Simulation summary

| crystal | symmetry | case | method | remark | surface formation energy [J m⁻²] |
|---|---|---|---|---|---|
| Cd5S2Se3 | R3m | (11-20) surface, 8.5 Å film | HSE06 hybrid DFT | - | 0.3 |
| LaScC | Pmmn | (010) surface, 13.7 Å film | HSE06 hybrid DFT | doubtful: it includes the strain energy of another functional's geometry | 0.9 |